First-principles data

triclinic TiV3O8 (P1); r2SCAN+U; 24 component of the elastic stiffness tensor in Voigt notation: -12.4 GPa; 25 component of the elastic stiffness tensor in Voigt notation: 6.6 GPa; 26 component of the elastic stiffness tensor in Voigt notation: 4.0 GPa; 34 component of the elastic stiffness tensor in Voigt notation: 2.9 GPa; 35 component of the elastic stiffness tensor in Voigt notation: 7.8 GPa; 36 component of the elastic stiffness tensor in Voigt notation: 6.2 GPa
orthorhombic W3O8 (Cmmm); r2SCAN+U; 44 component of the elastic stiffness tensor in Voigt notation: 89.6 GPa; 55 component of the elastic stiffness tensor in Voigt notation: 71.3 GPa; 66 component of the elastic stiffness tensor in Voigt notation: 166 GPa
SrLaRh2Al4 (Amm2); r2SCAN; 44 component of the elastic stiffness tensor in Voigt notation: 27.3 GPa; 55 component of the elastic stiffness tensor in Voigt notation: 38.0 GPa; 66 component of the elastic stiffness tensor in Voigt notation: 66.8 GPa
orthorhombic WCrCoIr (Pmmm); r2SCAN; 44 component of the elastic stiffness tensor in Voigt notation: 171 GPa; 55 component of the elastic stiffness tensor in Voigt notation: 190 GPa; 66 component of the elastic stiffness tensor in Voigt notation: 204 GPa
orthorhombic BaSr2ZrO5 (Immm); r2SCAN; 11 component of the elastic stiffness tensor in Voigt notation: 239 GPa; 12 component of the elastic stiffness tensor in Voigt notation: 41.1 GPa; 13 component of the elastic stiffness tensor in Voigt notation: 67.5 GPa; 22 component of the elastic stiffness tensor in Voigt notation: 195 GPa; 23 component of the elastic stiffness tensor in Voigt notation: 57.7 GPa; 33 component of the elastic stiffness tensor in Voigt notation: 225 GPa
tetragonal Cu2Ga3Al (P-4m2); r2SCAN; 11 component of the elastic stiffness tensor in Voigt notation: 159 GPa; 12 component of the elastic stiffness tensor in Voigt notation: 50.8 GPa; 13 component of the elastic stiffness tensor in Voigt notation: 79.3 GPa; 33 component of the elastic stiffness tensor in Voigt notation: 139 GPa; 44 component of the elastic stiffness tensor in Voigt notation: 55.2 GPa; 66 component of the elastic stiffness tensor in Voigt notation: 29.8 GPa
orthorhombic GeIrO4 (Cmmm); r2SCAN; 44 component of the elastic stiffness tensor in Voigt notation: 81.0 GPa; 55 component of the elastic stiffness tensor in Voigt notation: 154 GPa; 66 component of the elastic stiffness tensor in Voigt notation: 43.9 GPa
tetragonal ZrRhIn2 (I4/mmm); r2SCAN; 11 component of the elastic stiffness tensor in Voigt notation: 165 GPa; 12 component of the elastic stiffness tensor in Voigt notation: 81.0 GPa; 13 component of the elastic stiffness tensor in Voigt notation: 89.1 GPa; 33 component of the elastic stiffness tensor in Voigt notation: 161 GPa; 44 component of the elastic stiffness tensor in Voigt notation: 57.9 GPa; 66 component of the elastic stiffness tensor in Voigt notation: 62.2 GPa
monoclinic Ba3MgSn3 (C2/m); r2SCAN; 11 component of the elastic stiffness tensor in Voigt notation: 49.2 GPa; 12 component of the elastic stiffness tensor in Voigt notation: 23.4 GPa; 13 component of the elastic stiffness tensor in Voigt notation: 16.1 GPa; 22 component of the elastic stiffness tensor in Voigt notation: 60.1 GPa; 23 component of the elastic stiffness tensor in Voigt notation: 15.0 GPa; 33 component of the elastic stiffness tensor in Voigt notation: 67.7 GPa
monoclinic Mg2Mn3O8 (C2/m); r2SCAN+U; 46 component of the elastic stiffness tensor in Voigt notation: -11.5 GPa
CoRhTiSe4 (Cm); r2SCAN (remark: elastically unstable); 46 component of the elastic stiffness tensor in Voigt notation: -3.9 GPa
tetragonal La5CuZn4 (P4/mmm); r2SCAN; 11 component of the elastic stiffness tensor in Voigt notation: 73.8 GPa; 12 component of the elastic stiffness tensor in Voigt notation: 40.6 GPa; 13 component of the elastic stiffness tensor in Voigt notation: 38.7 GPa; 33 component of the elastic stiffness tensor in Voigt notation: 72.7 GPa; 44 component of the elastic stiffness tensor in Voigt notation: 31.1 GPa; 66 component of the elastic stiffness tensor in Voigt notation: 34.4 GPa
triclinic TlH3As4O12 (P1); r2SCAN; 24 component of the elastic stiffness tensor in Voigt notation: -7.9 GPa; 25 component of the elastic stiffness tensor in Voigt notation: 0.4 GPa; 26 component of the elastic stiffness tensor in Voigt notation: -3.6 GPa; 34 component of the elastic stiffness tensor in Voigt notation: -3.7 GPa; 35 component of the elastic stiffness tensor in Voigt notation: -10.6 GPa; 36 component of the elastic stiffness tensor in Voigt notation: 5.9 GPa
monoclinic FePS (P2_1/c); r2SCAN; 11 component of the elastic stiffness tensor in Voigt notation: 385 GPa; 12 component of the elastic stiffness tensor in Voigt notation: 54.1 GPa; 13 component of the elastic stiffness tensor in Voigt notation: 59.7 GPa; 22 component of the elastic stiffness tensor in Voigt notation: 441 GPa; 23 component of the elastic stiffness tensor in Voigt notation: 43.4 GPa; 33 component of the elastic stiffness tensor in Voigt notation: 397 GPa
tetragonal Sr2NiN2 (I4/mmm); r2SCAN; 11 component of the elastic stiffness tensor in Voigt notation: 133 GPa; 12 component of the elastic stiffness tensor in Voigt notation: 42.9 GPa; 13 component of the elastic stiffness tensor in Voigt notation: 42.0 GPa; 33 component of the elastic stiffness tensor in Voigt notation: 179 GPa; 44 component of the elastic stiffness tensor in Voigt notation: 27.3 GPa; 66 component of the elastic stiffness tensor in Voigt notation: 54.5 GPa
monoclinic Y5S6 (C2/m); r2SCAN; 46 component of the elastic stiffness tensor in Voigt notation: 22.5 GPa
triclinic Al8Ta6O27F (P1); r2SCAN; 45 component of the elastic stiffness tensor in Voigt notation: 3.5 GPa; 46 component of the elastic stiffness tensor in Voigt notation: -0.2 GPa; 56 component of the elastic stiffness tensor in Voigt notation: -7.3 GPa
orthorhombic YPdAl; r2SCAN; 11 component of the elastic stiffness tensor in Voigt notation: 140 GPa; 12 component of the elastic stiffness tensor in Voigt notation: 70.2 GPa; 13 component of the elastic stiffness tensor in Voigt notation: 86.4 GPa; 22 component of the elastic stiffness tensor in Voigt notation: 161 GPa; 23 component of the elastic stiffness tensor in Voigt notation: 87.0 GPa; 33 component of the elastic stiffness tensor in Voigt notation: 142 GPa
cubic scandium chromite (ScCrO3) (P2_13); r2SCAN+U; 11 component of the elastic stiffness tensor in Voigt notation: 315 GPa; 12 component of the elastic stiffness tensor in Voigt notation: 146 GPa; 44 component of the elastic stiffness tensor in Voigt notation: 113 GPa
rhombohedral Mg2Pt3Ga2 (R-3m); r2SCAN; 11 component of the elastic stiffness tensor in Voigt notation: 242 GPa; 12 component of the elastic stiffness tensor in Voigt notation: 122 GPa; 13 component of the elastic stiffness tensor in Voigt notation: 78.3 GPa; 33 component of the elastic stiffness tensor in Voigt notation: 185 GPa; 44 component of the elastic stiffness tensor in Voigt notation: 65.3 GPa; 14 component of the elastic stiffness tensor in Voigt notation: 10.2 GPa
orthorhombic Sc6Mg5Sn (Cmmm); r2SCAN; 44 component of the elastic stiffness tensor in Voigt notation: 63.0 GPa; 55 component of the elastic stiffness tensor in Voigt notation: 63.6 GPa; 66 component of the elastic stiffness tensor in Voigt notation: 9.0 GPa
trigonal La2YO3 (P-3m1); r2SCAN; 11 component of the elastic stiffness tensor in Voigt notation: 231 GPa; 12 component of the elastic stiffness tensor in Voigt notation: 66.5 GPa; 13 component of the elastic stiffness tensor in Voigt notation: 109 GPa; 33 component of the elastic stiffness tensor in Voigt notation: 180 GPa; 44 component of the elastic stiffness tensor in Voigt notation: 91.4 GPa; 14 component of the elastic stiffness tensor in Voigt notation: 16.0 GPa
monoclinic Y4Ir2In5 (P2/m); r2SCAN; 44 component of the elastic stiffness tensor in Voigt notation: 42.7 GPa; 55 component of the elastic stiffness tensor in Voigt notation: 32.2 GPa; 66 component of the elastic stiffness tensor in Voigt notation: 39.4 GPa; 15 component of the elastic stiffness tensor in Voigt notation: -8.4 GPa; 25 component of the elastic stiffness tensor in Voigt notation: -0.7 GPa; 35 component of the elastic stiffness tensor in Voigt notation: 3.5 GPa
ErTaO4 (C2/c); r2SCAN; 11 component of the elastic stiffness tensor in Voigt notation: 305 GPa; 12 component of the elastic stiffness tensor in Voigt notation: 92.1 GPa; 13 component of the elastic stiffness tensor in Voigt notation: 163 GPa; 22 component of the elastic stiffness tensor in Voigt notation: 261 GPa; 23 component of the elastic stiffness tensor in Voigt notation: 99.6 GPa; 33 component of the elastic stiffness tensor in Voigt notation: 308 GPa